Compound; Case; Theory; Remark; Result
amorphous HfO2 with 6.7×10¹⁴ OH/cm²; tris(acetylacetonato)ruthenium adsorbed, 10 Pa gas pressure, 2.39 nm² cell; transition-state theory on rev-vdW-DF2//r2SCAN+rVV10; "not checked against measurements; one patch of a glass that a learned potential made"; log10 of the equilibrium fractional coverage of the molecular (non-dissociated) precursor state at 250 °C, ignoring its reactions -6.3
bare TiN(100); "bis(acetylacetonato)dioxomolybdenum adsorbed on a full inhibitor layer of butanethiol (bound by BuSH → C4H9S* + ½ H2; 5.6 per nm²), less one molecule per cell,, 1.78 nm² cell, gas at 10 Pa"; transition-state theory on optB88-vdW//r2SCAN+rVV10; "not checked against measurements; its electronic state is in doubt; the reference layer relaxed to a lower form; with estimated vibrations"; log10 of the equilibrium fractional coverage of the molecular (non-dissociated) precursor state at 250 °C, ignoring its reactions -7.3
bare W(110); "MoCl5 adsorbed on a full inhibitor layer of CF3C2H4SH (bound by CF3C2H4SH → C3H4SF3* + ½ H2; 6.1 per nm²), 1.48 nm² cell, gas at 10 Pa"; transition-state theory on optB88-vdW//r2SCAN+rVV10; "not checked against measurements; with estimated vibrations"; log10 of the equilibrium fractional coverage of the molecular (non-dissociated) precursor state at 400 °C, ignoring its reactions -10.4
bare TaN(100), cubic phase, distorted; "MoO2Cl2 adsorbed on a full inhibitor layer of pyridine (bound by pyridine → C5H4N* + ½ H2; 5.2 per nm²), 10 Pa gas pressure, 1.54 nm² cell"; transition-state theory on rev-vdW-DF2//r2SCAN+rVV10; "not checked against measurements; the adsorbed precursor is ionized, so this holds only at about one per cell; the ideal slab's distortion is peculiar to this cell; the reference layer relaxed to a lower form; with estimated vibrations"; log10 of the equilibrium fractional coverage of the molecular (non-dissociated) precursor state at 400 °C, ignoring its reactions -5.7
clean ruthenium (0001) surface; "bis(cyclopentadienyl)cobalt adsorbed on a full inhibitor layer of (dimethylamino)trimethylsilane (bound by SiMe3(NMe2) → SiC5H14N* + ½ H2; 1.9 per nm²), 10 Pa gas pressure, 1.57 nm² cell"; transition-state theory on optB88-vdW//r2SCAN+rVV10; "not checked against measurements; with estimated vibrations"; log10 of the equilibrium fractional coverage of the molecular (non-dissociated) precursor state at 250 °C, ignoring its reactions -6.1
hydroxylated (0001) surface of hexagonal La2O3 with 10.0 OH groups per nm²; "HfCl4 adsorbed on a full inhibitor layer of aniline (bound by aniline + OH* → C6H6N* + H2O; 3.3 per nm²), 10 Pa gas pressure, 1.20 nm² cell"; transition-state theory on ωB97M-V//r2SCAN+rVV10; "not checked against measurements; the slab has a lower form; the surface has many forms, and lower ones may exist; with estimated vibrations"; log10 of the equilibrium fractional coverage of the molecular (non-dissociated) precursor state at 250 °C, ignoring its reactions -6.4
clean copper (111) surface; "tricarbonyl(trimethylenemethane)ruthenium adsorbed on a full inhibitor layer of diethyl sulfide (bound by Et2S → C4H9S* + ½ H2; 2.7 per nm²), less one molecule per cell,, 10 Pa gas pressure, 1.48 nm² cell"; transition-state theory on optB88-vdW//r2SCAN+rVV10; "not checked against measurements; the inhibitors move aside, over an unknown barrier; with estimated vibrations"; log10 of the equilibrium fractional coverage of the molecular (non-dissociated) precursor state at 250 °C, ignoring its reactions -11.3
a-WO3 surface (4.1 OH nm⁻²) representing the native oxide of tungsten; dicarbonyl(methylcyclopentadienyl)(nitrosyl)molybdenum adsorbed, 10 Pa gas pressure, 1.46 nm² cell; transition-state theory on r2SCAN+rVV10; "not checked against measurements; one patch of a glass that a learned potential made"; log10 of the equilibrium fractional coverage of the molecular (non-dissociated) precursor state at 250 °C, ignoring its reactions -6.5
clean molybdenum (110) surface; "MoO2Cl2 adsorbed on a full inhibitor layer of octylphosphonic acid (bound by OctPO3H2 → PC8H18O3* + ½ H2; 5.9 per nm²), less one molecule per cell,, 10 Pa gas pressure, 1.54 nm² cell"; transition-state theory on rev-vdW-DF2//r2SCAN+rVV10; "not checked against measurements; it binds more strongly between the inhibitors; the reference layer relaxed to a lower form; with estimated vibrations"; log10 of the equilibrium fractional coverage of the molecular (non-dissociated) precursor state at 400 °C, ignoring its reactions -7.7
amorphous Si3N4 with 4.3 F and 4.3 NH per nm²; bis(cyclopentadienyl)ruthenium adsorbed, 1.16 nm² cell, gas at 10 Pa; transition-state theory on HSE06-D3(BJ)//r2SCAN+rVV10; "not checked against measurements; one patch of a glass that a learned potential made; the slab has a lower form"; log10 of the equilibrium fractional coverage of the molecular (non-dissociated) precursor state at 250 °C, ignoring its reactions -5.9
(101)-oriented α-cristobalite SiO2 capped with 4.9 NH2 per nm² of surface; (cyclopentadienyl)tris(dimethylamido)hafnium adsorbed, 10 Pa gas pressure, 1.63 nm² cell; transition-state theory on ωB97M-V//r2SCAN+rVV10; "not checked against measurements; the slab has a lower form; the surface is metastable, as it has a lower form"; log10 of the equilibrium fractional coverage of the molecular (non-dissociated) precursor state at 250 °C, ignoring its reactions -6.5
(110)-oriented silicon terminated with one hydrogen per topmost surface atom; (cyclopentadienyl)tris(dimethylamido)hafnium adsorbed, 10 Pa gas pressure, 1.25 nm² cell; transition-state theory on optB88-vdW//r2SCAN+rVV10; not checked against measurements; log10 of the equilibrium fractional coverage of the molecular (non-dissociated) precursor state at 250 °C, ignoring its reactions -8.0
native-oxide model for ruthenium consisting of a disordered RuO2 layer on Ru(0001) with 3.8 OH per square nanometre; "tetrakis(dimethylamido)hafnium adsorbed on a full inhibitor layer of pyridine (bound by pyridine → pyridine*; 1.9 per nm²), less one molecule per cell,, 10 Pa gas pressure, 1.57 nm² cell"; transition-state theory on optB88-vdW//r2SCAN+rVV10; "not checked against measurements; its electronic state is in doubt; one patch of a glass that a learned potential made; with estimated vibrations"; log10 of the equilibrium fractional coverage of the molecular (non-dissociated) precursor state at 250 °C, ignoring its reactions 0.0
hydroxylated m-ZrO2(-111), bridging OH coverage 4.5 nm⁻²; "MoCl5 adsorbed on a full inhibitor layer of ethanol (bound by EtOH + OH* → C2H5O* + H2O; 4.5 per nm²), 10 Pa gas pressure, 1.33 nm² cell"; transition-state theory on rev-vdW-DF2//r2SCAN+rVV10; "not checked against measurements; with estimated vibrations"; log10 of the equilibrium fractional coverage of the molecular (non-dissociated) precursor state at 400 °C, ignoring its reactions -9.5
clean tantalum (110) surface; bis(ethylcyclopentadienyl)ruthenium adsorbed, 10 Pa gas pressure, 1.23 nm² cell; transition-state theory on rev-vdW-DF2//r2SCAN+rVV10; "this method missed its lab check on desorption; the adsorbed molecule has a nearly broken bond"; log10 of the equilibrium fractional coverage of the molecular (non-dissociated) precursor state at 250 °C, ignoring its reactions 0.0
AlN(0001), with NH2 on three in four of the top Al atoms and NH3 on the rest, carrying the product of Ru(chd)(CO)3 → Ru(chd)(CO)2* + CO; H2 adsorbed, 10 Pa gas pressure, 1.00 nm² cell; transition-state theory on optB88-vdW//r2SCAN+rVV10; "not checked against measurements; the polar slab has an unscreened field"; log10 of the equilibrium fractional coverage of the molecular (non-dissociated) precursor state at 250 °C, ignoring its reactions -7.8